Simulation summary

Crystal  Symmetry  Case  Method  Result
Cd4SeS3  I-42m  Cl atom occupying a S lattice site (Cl_S)  the study of a defect (r²SCAN, against HSE06's band edges)  defect's formation energy in mid-gap, under the growth that favours it -0.31 eV
W5Re2C7  C2  -  r²SCAN  formation energy -0.12 eV per atom